First-principles data

hexagonal copper aluminium disulphide (P63/mmc) by r2SCANh → calculated min. direct gap 2.651 eV [observed: CuAlS2 (chalcopyrite, I-42d): band gap 3.49 eV (direct)]
cubic ScZrMn4 (F-43m) by HSE06 (remark: doubtful) → heat of formation 0.06 eV per atom